{"compound": "hydrogen interstitial (H_i) in amorphous In-Zn oxide with In:Zn = 2:1", "system": "168-atom sample no. 1, Fermi level at the conduction band minimum, against ½H2", "method": "HSE06 (relaxed in HSE06)", "remark": "a learned potential made the glass; the activation energy is too high, to judge by measurements", "lowest formation energy plus long-range migration barrier (charge +1) [eV]": -0.11}
{"compound": "H interstitial in amorphous In-Si-Zn-O (In:Si:Zn = 3:1:2)", "system": "145-atom sample no. 5, Fermi level at the conduction band minimum, against ½H2", "method": "HSE06 (relaxed in HSE06)", "remark": "a learned potential made the glass; the activation energy is too high, to judge by measurements on In-Ga-Zn oxides; the highest saddle's energy is only estimated", "lowest formation energy plus long-range migration barrier (charge +1) [eV]": 0.20}